Ba2CN2I2 (space group C2/m)
functional: HSE06 hybrid DFT
calculated band-gap energy: 4.72 eV